Computed values

the gas-phase oxidative addition Ir(MeCp) + CH3OH → IrH(CH3O)(MeCp) | PBE0-D3(BJ)//ωB97X-D3(BJ) (remark: the same calculation in ωB97M-V missed its lab check on activation energies; strong spin-orbit coupling is left out) | enthalpic barrier at 298 K from infinitely separated reactants along the triplet reaction path: -49.5 kJ mol⁻¹
freestanding (001)-oriented HfO2 thin film 8 cation layers thick, cut from the ferroelectric orthorhombic Pca2_1 phase, polar axis c, with 2 H2O taken up on each face per 26 Å² cell, faces named by its polarization as cut | PBEsol on r²SCAN+rVV10 geometries (remark: not checked against measurements) | energy of the parent bulk crystal relative to the bulk monoclinic (P21/c) phase: 60.0 meV per cation
single W atom on freestanding 1T-HfSe2 monolayer with one Se vacancy in the top Se layer, where it lands from below | r²SCAN+rVV10 (remark: the spin state depends on the k-mesh) | Hirshfeld magnetic moment of W: 0.21 μ_B | total magnetic moment: 2 μ_B
gas-phase dissociative ionization e⁻ + InMeEt → InMe⁺ + C2H5 + 2 e⁻ | CCSD(T)//ωB97X-D3(BJ) (remark: not checked against measurements) | thermochemical onset at 0 K: 8.26 eV